Relaxed structures from a DFT study of an O vacancy near the interface of HfSiO4 on Si(001)

They can include metastable forms and reference structures, such as a clean host or a free molecule. Learned potentials proposed many of the starting structures, and made any amorphous part.

A reaction's end (H6Hf19O87Si123), relaxed in r2SCAN:
235
Lattice="10.8885 0 0 0 10.8885 0 -1.2979 0.0441 32.6726" pbc="T T T"
O 1.207 3.965 0.047
O 9.243 1.448 0.129
O 3.589 6.843 0.059
Si 0.249 5.25 0.436
Si 4.818 5.798 0.432
Si 5.624 10.269 0.425
Si 8.105 2.52 0.627
Si 7.428 8.67 0.608
Si 10.35 0.363 0.664
Si 2.28 2.91 0.732
Si 2.541 7.956 0.695
Si 9.329 4.203 1.72
Si 6.479 1.258 1.755
Si 6.449 6.894 1.783
Si 3.838 9.552 1.833
Si 3.841 4.173 1.896
Si 9.189 9.589 1.865
Si 1.042 1.431 2.022
Si 1.102 6.753 2.039
Si 5.189 2.705 3.141
Si 7.887 5.507 3.078
Si 2.466 0.017 3.215
Si 10.555 8.192 3.209
Si 7.855 0.042 3.267
Si 10.58 2.861 3.275
Si 5.12 8.172 3.266
Si 2.5 5.452 3.372
Si 6.563 4.103 4.49
Si 3.806 1.401 4.568
Si 9.225 1.44 4.591
Si 9.191 6.834 4.557
Si 1.081 9.542 4.558
Si 6.499 9.548 4.61
Si 1.079 4.118 4.673
Si 3.821 6.846 4.686
Si 10.613 0.046 5.91
Si 7.877 2.782 5.948
Si 5.216 5.444 5.935
Si 5.145 0.038 5.952
Si 2.443 2.726 5.974
Si 10.575 5.502 5.953
Si 2.422 8.212 5.979
Si 7.862 8.182 5.958
Si 1.076 1.369 7.332
Si 6.518 1.404 7.298
Si 3.823 4.106 7.295
Si 9.24 4.126 7.33
Si 1.054 6.848 7.315
Si 6.531 6.811 7.343
Si 3.79 9.572 7.338
Si 9.252 9.563 7.276
Si 7.884 0.025 8.638
Si 2.442 5.475 8.637
Si 2.433 0.027 8.715
Si -0.285 2.749 8.683
Si 5.171 2.757 8.667
Si 7.891 5.467 8.718
Si -0.292 8.212 8.665
Si 5.153 8.187 8.688
Si 3.826 1.406 10.035
Si 9.217 1.376 10.026
Si 1.107 4.119 10.022
Si 3.773 6.822 10.041
Si 9.256 6.857 10.048
Si 6.545 9.554 10.034
Si 6.512 4.098 10.066
Si 1.065 9.534 10.058
Si 5.189 0.041 11.387
Si 7.851 2.704 11.421
Si 2.493 2.784 11.39
Si -0.252 5.49 11.375
Si 5.141 5.474 11.407
Si 2.422 8.171 11.432
Si 7.89 8.194 11.425
Si -0.316 10.899 11.38
Si 1.102 1.382 12.64
Si 9.248 4.114 12.669
Si 3.835 9.559 12.721
Si 3.835 4.122 12.832
Si 1.071 6.808 12.828
Si 6.499 6.828 12.768
Si 9.236 9.562 12.807
Si 6.494 1.356 12.854
Si -0.237 2.752 13.945
Si 2.446 0.043 14.01
Si 7.854 5.395 14.053
Si 5.175 8.245 14.142
Si 2.47 5.474 14.207
Si -0.318 8.176 14.173
Si 7.856 10.865 14.224
Si 5.16 2.747 14.25
Si 9.32 1.444 15.329
Si 1.057 4.035 15.424
Si 9.09 6.82 15.438
Si 1.161 9.564 15.411
Si 3.676 1.377 15.514
Si 3.867 6.867 15.547
Si 6.615 4.064 15.599
Si 6.529 9.487 15.693
Si -0.113 0.189 16.63
Si -0.497 5.3 16.591
Si 5.627 5.871 16.722
Si 8.368 2.957 16.847
Si 2.75 8.519 16.823
Si 4.909 10.784 16.831
Si 2.022 2.446 16.892
Si 7.328 7.535 16.904
O 9.369 4.205 17.27
O 0.916 1.271 17.396
O 3.86 9.634 17.528
H 10.006 10.324 17.648
O 0.317 6.186 17.677
O 5.382 0.802 18.119
H 5.242 5.522 18.111
O 8.229 2.061 18.175
O 2.091 8.186 18.282
O 2.384 2.998 18.369
O 7.637 7.519 18.518
Hf 0.588 7.168 19.315
O 3.165 0.642 19.611
Si 4.799 0.989 19.614
O 9.91 8.553 19.785
O -0.342 0.458 19.864
Hf 3.209 9.409 19.892
Hf 8.818 1.728 20.048
Hf 1.528 2.096 19.972
O 9.826 5.876 20.036
O 4.16 7.72 20.09
O 5.105 2.441 20.227
O -0.117 3.244 20.196
O 7.506 0.373 20.349
O 4.345 5.043 20.254
O 1.946 6.238 20.318
O 1.273 9.228 20.309
Hf 8.247 7.275 20.386
O 8.325 3.646 20.534
Si -0.231 9.84 20.508
O 5.203 10.524 20.485
Si 3.516 6.36 20.734
Si 9.728 4.389 20.764
Si 4.257 3.613 21.007
O 2.713 3.167 21.085
O 7.593 8.965 21.296
Si 6.615 10.345 21.478
O 7.071 6.194 21.685
O 1.419 0.932 21.853
O 3.178 9.739 22.044
O -0.588 9.89 22.076
O 9.31 1.629 22.239
O 9.99 4.729 22.337
O 3.595 6.563 22.317
O 9.299 7.355 22.378
O 4.922 3.873 22.497
O 5.722 9.202 22.615
Si 2.689 0.28 22.695
O 6.895 0.524 22.705
O 3.843 1.356 22.895
Hf 7.333 7.968 23.21
Hf -0.16 0.433 23.273
Si 9.671 6.035 23.253
Hf 4.133 8.161 23.341
Si 8.034 1.528 23.364
Hf 6.597 4.969 23.352
O 7.308 3.026 23.475
O 5.731 6.925 23.91
H 0.077 2.749 23.994
O 2.072 8.024 24.027
O 8.265 5.877 24.089
O 1.875 10.899 24.084
Hf 4.57 2.673 24.192
O 0.052 6.184 24.217
H 0.714 2.494 24.309
O 7.831 9.157 24.647
Si 1.333 6.863 24.902
O -0.293 10.174 24.943
O 5.541 1.233 25.062
O 5.614 4.369 25.183
O 3.98 9.245 25.161
O 2.992 3.165 25.295
O 2.455 5.736 25.251
Hf 1.756 9.482 25.711
Hf 8.791 10.416 25.738
Si 2.522 4.428 26.201
O 0.92 7.752 26.192
Si 5.852 1.093 26.616
Si 4.522 9.258 26.69
O 7.431 0.779 26.878
O 9.817 1.249 26.895
O 1.055 4.313 26.913
O 5.607 8.107 27.033
Hf 5.689 4.418 27.217
O 1.214 10.711 27.165
O 5.125 10.67 27.176
O 5.546 2.491 27.324
O 8.948 9.262 27.343
O 3.572 4.628 27.451
O 3.132 9.126 27.497
O 7.611 4.705 27.728
Si 0.193 0.834 27.762
O 1.115 2.062 28.372
Hf 8.403 1.147 28.649
Si 5.793 7.65 28.603
O 5.198 6.139 28.664
Hf 0.589 4.132 28.763
Si 8.463 8.941 28.846
O 9.562 3.23 28.887
O 7.384 7.719 28.944
O 3.511 0.875 29.037
Si 8.632 4.617 28.98
O -0.943 5.637 29.038
O -0.596 0.333 29.123
O 7.833 10.31 29.428
Si 2.286 1.729 29.557
O 5.229 3.812 29.555
O 1.605 5.752 29.627
O 4.896 8.578 29.555
Hf 3.35 9.807 29.645
Hf 3.67 5.062 29.703
O 7.169 2.103 29.773
O -1.091 8.543 29.755
O 2.387 3.339 29.884
O 1.612 8.819 29.898
O 7.708 4.579 30.323
Si 6.538 3.421 30.429
Hf 0.157 7.047 30.371
O 1.548 0.712 30.592
Hf 0.179 10.135 30.695
O 3.847 10.291 31.543
O 3.969 5.403 31.589
O -0.958 6.124 31.701
H 6.555 8.307 31.912
O 6.11 3.21 31.963
O 0.396 8.452 32.024
O -1.059 10.811 32.01
H 1.695 2.253 32.318

A reaction's end (H6Hf19O87Si123), relaxed in r2SCAN:
235
Lattice="10.8885 0 0 0 10.8885 0 -1.2979 0.0441 32.6726" pbc="T T T"
O 3.594 6.832 0.028
O 1.201 3.933 0.062
O 9.234 1.451 0.166
Si 0.268 5.237 0.447
Si 4.819 5.776 0.398
Si 5.616 10.269 0.449
Si 8.097 2.536 0.626
Si 7.427 8.673 0.615
Si 10.337 0.365 0.696
Si 2.282 2.883 0.737
Si 2.56 7.946 0.702
Si 9.333 4.206 1.725
Si 6.477 1.265 1.759
Si 6.446 6.882 1.768
Si 3.843 4.163 1.886
Si 3.846 9.537 1.857
Si 9.184 9.582 1.883
Si 1.044 1.419 2.041
Si 1.117 6.745 2.047
Si 5.188 2.705 3.147
Si 7.887 5.509 3.078
Si 2.468 0.005 3.23
Si 10.563 8.185 3.214
Si 7.853 0.045 3.274
Si 10.582 2.86 3.281
Si 5.13 8.156 3.273
Si 2.51 5.442 3.375
Si 6.565 4.103 4.493
Si 3.807 1.399 4.574
Si 9.226 1.44 4.598
Si 9.193 6.832 4.56
Si 1.081 9.535 4.57
Si 6.502 9.545 4.615
Si 1.082 4.115 4.678
Si 3.827 6.837 4.694
Si 10.615 0.046 5.917
Si 5.221 5.441 5.944
Si 5.147 0.036 5.957
Si 2.444 2.724 5.981
Si 7.879 2.784 5.952
Si 10.577 5.502 5.957
Si 2.427 8.207 5.985
Si 7.867 8.184 5.963
Si 1.077 1.369 7.338
Si 6.52 1.405 7.302
Si 3.824 4.106 7.301
Si 9.242 4.128 7.335
Si 1.055 6.848 7.321
Si 6.534 6.814 7.347
Si 3.791 9.572 7.343
Si 9.253 9.565 7.283
Si 7.886 0.028 8.644
Si 2.445 5.478 8.642
Si 2.435 0.029 8.72
Si -0.283 2.752 8.688
Si 5.172 2.759 8.672
Si 7.894 5.471 8.723
Si -0.29 8.215 8.671
Si 5.156 8.191 8.693
Si 3.826 1.411 10.041
Si 9.218 1.382 10.031
Si 1.109 4.124 10.026
Si 3.774 6.828 10.045
Si 6.546 9.559 10.039
Si 6.512 4.104 10.07
Si 9.258 6.861 10.053
Si 1.065 9.538 10.063
Si -0.314 0.017 11.385
Si 5.191 0.048 11.391
Si 7.851 2.711 11.424
Si 2.494 2.792 11.396
Si -0.25 5.495 11.38
Si 5.143 5.482 11.412
Si 2.423 8.177 11.435
Si 7.892 8.2 11.43
Si 1.102 1.392 12.645
Si 9.248 4.121 12.673
Si 3.834 9.57 12.723
Si 3.835 4.133 12.838
Si 1.073 6.814 12.831
Si 6.499 6.838 12.774
Si 9.236 9.571 12.812
Si 6.493 1.367 12.858
Si 2.452 0.06 14.014
Si -0.24 2.758 13.951
Si 7.856 5.404 14.057
Si 5.173 8.259 14.145
Si 2.47 5.484 14.214
Si -0.315 8.185 14.173
Si 7.855 10.878 14.227
Si 5.161 2.76 14.257
Si 9.318 1.452 15.341
Si 1.053 4.042 15.426
Si 9.091 6.832 15.438
Si 1.164 9.579 15.404
Si 3.677 1.396 15.526
Si 6.617 4.075 15.606
Si 3.868 6.881 15.552
Si 6.521 9.513 15.694
Si -0.113 0.193 16.634
Si -0.498 5.309 16.591
Si 5.632 5.887 16.723
Si 2.755 8.543 16.816
Si 2.014 2.457 16.901
Si 8.368 2.968 16.86
Si 7.323 7.562 16.885
Si 4.912 10.817 16.855
O 9.37 4.215 17.277
O 0.913 1.273 17.411
O 3.856 9.662 17.534
O 0.326 6.195 17.671
H 10.012 10.324 17.655
H 5.259 5.545 18.116
O 5.378 0.826 18.155
O 8.229 2.08 18.2
O 2.075 8.219 18.264
O 2.361 3.007 18.38
O 7.624 7.569 18.5
Hf 0.566 7.219 19.288
O 3.156 0.666 19.616
Si 4.786 1.037 19.648
O 9.886 8.61 19.746
O -0.377 0.511 19.882
Hf 3.195 9.447 19.881
Hf 1.477 2.077 19.964
O 9.81 5.939 20.012
O 4.161 7.761 20.021
Hf 8.819 1.819 20.072
O 5.04 2.507 20.247
O -0.145 3.269 20.177
O 4.258 5.078 20.189
O 1.913 6.331 20.334
O 1.252 9.292 20.266
Hf 8.226 7.348 20.365
O 7.475 0.523 20.463
O 8.337 3.726 20.528
Si -0.251 9.88 20.485
O 5.202 10.596 20.541
Si 3.498 6.426 20.692
Si 9.748 4.456 20.75
Si 4.14 3.672 20.981
O 2.613 3.193 21.069
O 7.571 9.043 21.284
O 6.974 6.301 21.629
Si 6.609 10.424 21.55
O 1.383 0.918 21.863
O 3.148 9.739 22.037
O -0.615 9.855 22.05
O -0.839 4.792 22.312
O 3.63 6.64 22.267
O 9.334 1.683 22.432
O 9.251 7.366 22.359
O 4.689 4.015 22.494
Si 2.665 0.29 22.693
O 5.716 9.279 22.66
O 6.964 0.519 22.843
O 3.845 1.347 22.833
O 7.054 3.185 22.998
Hf 6.441 5.083 23.249
Hf 7.295 7.991 23.173
Hf -0.154 0.271 23.348
Si 7.891 1.809 23.272
Si 9.637 6.054 23.251
Hf 4.1 8.214 23.35
O 5.681 6.984 23.918
O 8.19 5.831 23.998
Hf 4.492 2.718 24.117
O 2.084 7.977 24.06
O 1.902 10.895 24.113
H 9.103 0.313 24.271
O -0.025 6.258 24.272
H 8.144 1.962 24.706
O 7.887 8.931 24.727
Si 1.346 6.802 24.924
O 5.572 1.378 25.002
O -0.113 9.833 24.953
O 5.599 4.325 25.172
O 2.441 5.62 25.18
O 3.994 9.209 25.216
O 2.942 3.065 25.278
Hf 1.803 9.404 25.779
Hf 8.991 10.01 25.842
Si 2.535 4.347 26.18
O 1.078 7.63 26.29
Si 6.036 1.033 26.47
O 7.501 0.364 26.681
Si 4.561 9.324 26.737
O 9.808 1.101 26.832
O 1.083 4.288 26.924
O 5.678 8.229 27.147
O 5.052 10.815 27.075
Hf 5.774 4.34 27.2
O 6.209 2.396 27.336
O 1.12 10.546 27.283
O 3.637 4.468 27.402
O 9.069 8.864 27.434
O 3.19 9.16 27.569
O 7.626 4.885 27.687
Si 0.141 0.761 27.796
O 1.088 2 28.342
Hf 8.282 1.109 28.512
O 5.136 6.115 28.611
O 9.529 3.26 28.727
Si 5.749 7.626 28.677
Hf 0.58 4.098 28.752
Si 8.644 4.663 28.922
Si 8.434 8.809 28.907
O 3.514 0.827 29.049
O -0.908 5.646 29.051
O 7.321 7.633 29.105
O -0.723 0.365 29.151
O 7.771 10.244 29.256
Si 2.266 1.669 29.525
O 5.297 3.743 29.481
O 1.64 5.704 29.613
Hf 3.686 4.986 29.669
O 4.821 8.502 29.653
Hf 3.292 9.765 29.692
O 7.267 2.019 29.884
O 2.38 3.277 29.852
O -1.16 8.515 29.903
O 1.546 8.76 29.897
O 7.734 4.549 30.27
Si 6.591 3.369 30.412
Hf 0.203 7.032 30.379
O 1.516 0.64 30.54
Hf 0.098 10.109 30.703
O 3.966 5.353 31.557
O 3.807 10.286 31.579
O -0.905 6.108 31.717
O 6.127 3.23 31.948
H 6.562 8.325 31.918
O -1.083 10.811 32.038
O 0.408 8.473 32.056
H 1.684 2.219 32.316

A reaction's end (H6Hf19O87Si123), relaxed in r2SCAN:
235
Lattice="10.8885 0 0 0 10.8885 0 -1.2979 0.0441 32.6726" pbc="T T T"
O 1.208 3.964 0.048
O 9.245 1.448 0.13
O 3.589 6.842 0.059
Si 0.25 5.249 0.436
Si 4.819 5.797 0.431
Si 5.625 10.268 0.426
Si 8.106 2.519 0.627
Si 7.429 8.669 0.608
Si 10.352 0.362 0.665
Si 2.281 2.909 0.733
Si 2.542 7.955 0.695
Si 9.33 4.202 1.721
Si 6.48 1.257 1.755
Si 6.45 6.893 1.783
Si 3.839 9.551 1.833
Si 3.842 4.172 1.896
Si 9.19 9.588 1.865
Si 1.043 1.43 2.023
Si 1.102 6.753 2.04
Si 5.19 2.704 3.142
Si 7.888 5.507 3.079
Si 2.467 0.016 3.216
Si 10.556 8.191 3.21
Si 7.856 0.041 3.267
Si 10.581 2.86 3.275
Si 5.121 8.171 3.267
Si 2.5 5.452 3.372
Si 6.564 4.102 4.491
Si 3.807 1.401 4.568
Si 9.225 1.439 4.592
Si 9.191 6.833 4.557
Si 1.081 9.541 4.558
Si 6.5 9.548 4.611
Si 1.08 4.117 4.673
Si 3.822 6.845 4.687
Si 10.614 0.046 5.911
Si 7.878 2.782 5.948
Si 5.216 5.443 5.935
Si 5.146 0.038 5.953
Si 2.443 2.725 5.974
Si 10.575 5.502 5.953
Si 2.423 8.212 5.979
Si 7.862 8.182 5.958
Si 1.076 1.368 7.332
Si 6.519 1.403 7.298
Si 3.823 4.105 7.295
Si 9.241 4.125 7.33
Si 1.054 6.847 7.316
Si 6.531 6.81 7.343
Si 3.791 9.571 7.338
Si 9.252 9.563 7.276
Si 7.884 0.024 8.638
Si 2.443 5.475 8.637
Si 2.433 0.026 8.715
Si -0.284 2.748 8.683
Si 5.171 2.756 8.667
Si 7.892 5.466 8.718
Si -0.292 8.212 8.666
Si 5.153 8.187 8.688
Si 3.826 1.406 10.036
Si 9.217 1.376 10.026
Si 1.108 4.118 10.022
Si 3.773 6.822 10.042
Si 9.256 6.856 10.048
Si 6.545 9.553 10.034
Si 6.512 4.097 10.066
Si 1.066 9.533 10.058
Si 5.189 0.041 11.387
Si 7.851 2.703 11.421
Si 2.493 2.784 11.391
Si -0.252 5.49 11.375
Si 5.141 5.474 11.408
Si 2.422 8.17 11.432
Si 7.89 8.193 11.426
Si -0.316 10.898 11.38
Si 1.102 1.381 12.64
Si 9.248 4.114 12.669
Si 3.835 9.559 12.721
Si 3.835 4.122 12.832
Si 1.071 6.807 12.828
Si 6.499 6.828 12.769
Si 9.236 9.561 12.807
Si 6.494 1.356 12.854
Si -0.237 2.751 13.945
Si 2.445 0.043 14.01
Si 7.854 5.395 14.054
Si 5.175 8.244 14.142
Si 2.47 5.474 14.207
Si -0.318 8.175 14.173
Si 7.856 10.865 14.224
Si 5.16 2.747 14.251
Si 9.32 1.444 15.329
Si 1.056 4.035 15.424
Si 9.089 6.82 15.438
Si 1.161 9.564 15.411
Si 3.676 1.377 15.514
Si 3.866 6.867 15.548
Si 6.614 4.064 15.6
Si 6.529 9.487 15.692
Si -0.114 0.189 16.63
Si -0.497 5.3 16.591
Si 5.627 5.871 16.722
Si 8.368 2.957 16.847
Si 2.749 8.519 16.823
Si 4.909 10.784 16.831
Si 2.021 2.445 16.892
Si 7.327 7.536 16.904
O 9.369 4.205 17.27
O 0.916 1.27 17.396
O 3.859 9.633 17.528
H 10.005 10.323 17.648
O 0.317 6.187 17.677
O 5.381 0.802 18.119
H 5.241 5.523 18.112
O 8.229 2.062 18.177
O 2.089 8.187 18.282
O 2.383 2.998 18.369
O 7.636 7.519 18.518
Hf 0.588 7.168 19.315
O 3.164 0.641 19.611
Si 4.798 0.989 19.614
O 9.91 8.553 19.785
O -0.343 0.458 19.865
Hf 3.208 9.409 19.893
Hf 8.818 1.729 20.049
Hf 1.527 2.095 19.972
O 9.825 5.876 20.035
O 4.159 7.72 20.089
O 5.103 2.441 20.227
O -0.118 3.243 20.196
O 7.504 0.375 20.349
O 4.343 5.042 20.253
O 1.946 6.239 20.318
O 1.272 9.228 20.311
Hf 8.246 7.275 20.385
O 8.324 3.647 20.536
Si -0.231 9.84 20.509
O 5.202 10.523 20.485
Si 3.515 6.36 20.734
Si 9.728 4.389 20.764
Si 4.255 3.613 21.006
O 2.711 3.167 21.085
O 7.592 8.965 21.295
Si 6.614 10.344 21.477
O 7.069 6.195 21.685
O 1.418 0.932 21.855
O 3.177 9.739 22.045
O -0.59 9.89 22.077
O 9.308 1.629 22.241
O 9.994 4.73 22.336
O 3.595 6.564 22.316
O 9.298 7.355 22.377
O 4.921 3.874 22.496
O 5.721 9.201 22.614
Si 2.689 0.28 22.696
O 6.894 0.522 22.706
O 3.843 1.355 22.895
Hf 7.332 7.968 23.209
Hf -0.161 0.432 23.275
Si 9.671 6.035 23.253
Hf 4.132 8.16 23.341
Si 8.032 1.527 23.365
Hf 6.594 4.971 23.352
O 7.301 3.023 23.477
O 5.73 6.924 23.91
H 0.067 2.743 24.009
O 2.072 8.024 24.028
O 8.264 5.875 24.087
O 1.875 10.898 24.086
Hf 4.576 2.671 24.191
O 0.05 6.186 24.219
H 0.708 2.491 24.319
O 7.831 9.155 24.648
Si 1.333 6.862 24.902
O -0.294 10.173 24.944
O 5.543 1.228 25.063
O 5.615 4.371 25.184
O 2.455 5.735 25.249
O 3.981 9.244 25.162
O 2.998 3.164 25.294
Hf 1.757 9.48 25.712
Hf 8.79 10.414 25.74
Si 2.526 4.426 26.199
O 0.922 7.75 26.193
Si 5.852 1.09 26.617
Si 4.523 9.256 26.691
O 7.431 0.776 26.881
O 9.817 1.248 26.896
O 1.058 4.309 26.911
O 5.609 8.106 27.034
Hf 5.69 4.417 27.217
O 1.215 10.71 27.165
O 5.123 10.669 27.178
O 5.547 2.49 27.323
O 8.949 9.26 27.344
O 3.574 4.627 27.45
O 3.133 9.123 27.498
O 7.613 4.703 27.728
Si 0.194 0.833 27.763
O 1.115 2.06 28.372
Si 5.795 7.649 28.603
Hf 8.404 1.145 28.65
O 5.199 6.137 28.665
Hf 0.591 4.131 28.761
Si 8.465 8.939 28.848
O 9.564 3.228 28.887
O 7.385 7.717 28.945
O 3.512 0.874 29.038
Si 8.633 4.616 28.98
O -0.941 5.635 29.038
O -0.594 0.33 29.124
O 7.834 10.308 29.429
Si 2.287 1.727 29.558
O 5.23 3.81 29.556
O 1.607 5.751 29.627
O 4.898 8.577 29.556
Hf 3.351 9.806 29.645
Hf 3.671 5.061 29.702
O 7.171 2.101 29.773
O -1.09 8.542 29.756
O 2.388 3.338 29.883
O 1.613 8.817 29.899
O 7.709 4.578 30.323
Si 6.539 3.42 30.429
Hf 0.158 7.046 30.372
O 1.549 0.712 30.593
Hf 0.181 10.134 30.696
O 3.848 10.289 31.543
O 3.97 5.403 31.589
O -0.957 6.122 31.701
H 6.556 8.306 31.912
O 6.112 3.21 31.964
O 0.397 8.451 32.025
O -1.057 10.81 32.011
H 1.695 2.253 32.318

A reaction's end (H6Hf19O87Si123), relaxed in r2SCAN:
235
Lattice="10.8885 0 0 0 10.8885 0 -1.2979 0.0441 32.6726" pbc="T T T"
O 9.245 1.442 0.14
O 1.206 3.944 0.062
O 3.585 6.824 0.054
Si 0.255 5.234 0.449
Si 4.82 5.78 0.422
Si 5.627 10.26 0.439
Si 8.107 2.515 0.635
Si 7.431 8.662 0.617
Si 10.349 0.355 0.678
Si 2.283 2.892 0.741
Si 2.55 7.938 0.713
Si 9.332 4.195 1.73
Si 6.481 1.251 1.762
Si 6.448 6.882 1.781
Si 3.844 9.539 1.845
Si 3.845 4.162 1.897
Si 9.19 9.58 1.875
Si 1.043 1.418 2.034
Si 1.105 6.739 2.052
Si 5.191 2.697 3.146
Si 7.887 5.501 3.082
Si 2.468 0.005 3.223
Si 10.558 8.183 3.216
Si 7.857 0.036 3.274
Si 10.583 2.854 3.283
Si 5.126 8.16 3.273
Si 2.506 5.44 3.378
Si 6.563 4.098 4.494
Si 3.806 1.395 4.571
Si 9.226 1.435 4.597
Si 9.19 6.828 4.56
Si 1.081 9.534 4.565
Si 6.501 9.542 4.615
Si 1.081 4.111 4.679
Si 3.823 6.838 4.692
Si 10.614 0.042 5.915
Si 5.217 5.439 5.939
Si 5.145 0.034 5.955
Si 2.444 2.72 5.979
Si 7.878 2.779 5.951
Si 10.575 5.498 5.955
Si 2.423 8.207 5.983
Si 7.863 8.178 5.961
Si 1.075 1.366 7.335
Si 6.517 1.402 7.299
Si 3.822 4.103 7.297
Si 9.239 4.125 7.332
Si 1.052 6.846 7.318
Si 6.53 6.81 7.345
Si 3.789 9.57 7.34
Si 9.25 9.562 7.279
Si 7.881 0.024 8.638
Si 2.441 5.475 8.637
Si 2.431 0.026 8.716
Si -0.286 2.749 8.683
Si 5.17 2.756 8.668
Si 7.891 5.467 8.719
Si -0.295 8.212 8.667
Si 5.152 8.187 8.688
Si 3.822 1.409 10.035
Si 9.213 1.379 10.023
Si 1.105 4.121 10.021
Si 3.77 6.824 10.04
Si 9.252 6.859 10.049
Si 6.541 9.556 10.033
Si 6.508 4.1 10.065
Si 1.061 9.536 10.057
Si -0.321 0.016 11.376
Si 5.184 0.044 11.385
Si 7.847 2.708 11.417
Si 2.49 2.789 11.389
Si -0.255 5.493 11.373
Si 5.138 5.478 11.406
Si 2.418 8.173 11.428
Si 7.884 8.197 11.426
Si 1.094 1.391 12.635
Si 9.243 4.12 12.666
Si 3.827 9.564 12.717
Si 6.488 1.364 12.849
Si 3.83 4.13 12.831
Si 1.068 6.813 12.823
Si 6.492 6.833 12.769
Si 9.229 9.57 12.802
Si -0.242 2.761 13.943
Si 2.436 0.051 14.001
Si 7.85 5.4 14.05
Si 5.163 8.251 14.14
Si 5.157 2.757 14.247
Si 2.466 5.483 14.205
Si -0.323 8.183 14.163
Si 7.85 10.877 14.217
Si 9.311 1.456 15.325
Si 1.047 4.05 15.422
Si 9.087 6.83 15.429
Si 1.147 9.575 15.399
Si 3.664 1.39 15.5
Si 6.61 4.074 15.599
Si 3.853 6.877 15.553
Si 6.518 9.502 15.679
Si -0.127 0.197 16.624
Si -0.497 5.323 16.596
Si 5.624 5.885 16.716
Si 8.369 2.974 16.846
Si 2.73 8.538 16.817
Si 4.896 10.799 16.814
Si 2.011 2.456 16.881
Si 7.322 7.555 16.88
O 9.367 4.225 17.268
O 0.908 1.278 17.379
O 3.847 9.649 17.514
H 9.999 10.335 17.649
O 0.317 6.215 17.679
O 5.365 0.833 18.093
H 5.254 5.54 18.11
O 8.242 2.074 18.172
O 2.053 8.241 18.28
O 2.365 3.005 18.361
O 7.637 7.55 18.492
Hf 0.569 7.203 19.324
O 3.148 0.652 19.586
Si 4.78 1.01 19.587
O 9.904 8.59 19.79
O -0.303 0.496 19.862
Hf 3.178 9.424 19.871
Hf 8.836 1.736 20.043
Hf 1.509 2.093 19.956
O 9.807 5.894 20.011
O 4.147 7.74 20.038
O 5.079 2.459 20.215
O -0.132 3.252 20.186
O 4.306 5.055 20.203
O 7.486 0.402 20.312
O 1.932 6.287 20.336
Hf 8.246 7.309 20.354
O 1.255 9.241 20.358
O 5.185 10.533 20.44
O 8.318 3.654 20.526
Si -0.251 9.878 20.557
Si 9.719 4.406 20.748
Si 3.515 6.387 20.704
Si 4.22 3.637 20.981
O 2.685 3.175 21.068
O 7.586 8.996 21.255
Si 6.593 10.356 21.418
O 7.024 6.265 21.655
O 1.492 0.921 21.87
O 3.216 9.734 22.033
O -0.693 10.011 22.074
O 9.214 1.618 22.257
O 9.986 4.761 22.31
O 3.662 6.583 22.286
O 9.286 7.377 22.355
O 4.866 3.943 22.467
O 5.729 9.218 22.583
Si 2.778 0.282 22.696
O 6.809 0.544 22.656
O 3.929 1.358 22.863
Si 7.867 1.655 23.173
Si 9.657 6.05 23.233
Hf 7.358 8.033 23.181
Hf 0.027 0.516 23.34
Hf 6.501 5.105 23.311
Hf 4.131 8.189 23.325
O 7.123 3.074 23.409
O 5.751 6.99 23.927
O 8.233 5.894 24.041
O 2.091 8.007 24.027
O 1.991 10.872 24.099
Hf 4.657 2.69 24.157
O 0.021 6.232 24.213
H -0.185 2.097 24.323
H 8.398 1.116 24.495
O 7.866 9.232 24.612
Si 1.339 6.842 24.892
O -0.237 10.167 24.936
O 5.632 1.25 25.039
O 5.62 4.424 25.183
O 2.44 5.69 25.221
O 4.013 9.205 25.178
O 3.089 3.141 25.286
Hf 1.797 9.456 25.732
Hf 8.89 10.268 25.863
Si 2.551 4.382 26.175
O 0.96 7.728 26.197
Si 5.915 1.069 26.589
Si 4.553 9.258 26.706
O 7.458 0.627 26.892
O 9.798 1.148 26.934
O 1.093 4.267 26.911
O 5.674 8.151 27.081
O 5.078 10.713 27.142
Hf 5.715 4.417 27.203
O 1.182 10.609 27.232
O 5.71 2.48 27.316
O 3.597 4.595 27.438
O 8.994 9.051 27.369
O 3.165 9.101 27.513
O 7.626 4.75 27.727
Si 0.194 0.782 27.798
O 1.118 2.017 28.37
Si 5.8 7.637 28.64
Hf 8.393 1.116 28.67
Hf 0.599 4.103 28.746
O 5.182 6.135 28.655
O 9.558 3.213 28.852
Si 8.477 8.855 28.891
O 3.523 0.849 29.047
Si 8.645 4.612 28.973
O -0.919 5.617 29.049
O 7.384 7.655 29.024
O -0.609 0.318 29.17
O 7.845 10.25 29.393
Si 2.293 1.698 29.559
O 5.251 3.792 29.55
O 1.623 5.72 29.62
O 4.903 8.565 29.591
Hf 3.679 5.031 29.688
Hf 3.349 9.785 29.665
O 7.179 2.061 29.822
O -1.079 8.508 29.806
O 2.391 3.308 29.875
O 1.618 8.781 29.921
O 7.727 4.55 30.32
Si 6.551 3.401 30.437
Hf 0.192 7.016 30.392
O 1.56 0.677 30.594
Hf 0.184 10.107 30.726
O 3.967 5.385 31.579
O 3.847 10.278 31.558
O -0.939 6.105 31.714
H 6.56 8.304 31.92
O 6.116 3.215 31.974
O -1.06 10.797 32.026
O 0.4 8.44 32.05
H 1.693 2.234 32.324
